{"formula": "aqueous [Hf(C6H4O2)2(H2O)3]", "case": "distorted pentagonal bipyramidal, singlet, ligand bound by 4 phenolic O; ligand, in any protonation state: catecholate", "xc": "B3LYP-D4/C-PCM with no outer waters", "shortest bond length from Hf to the ligand's phenolic O [Å]": 2.058, "longest bond length from Hf to the ligand's phenolic O [Å]": 2.160, "min. Hf–water bond length [angstrom]": 2.270, "largest Hf–O_w bond distance [angstrom]": 2.291}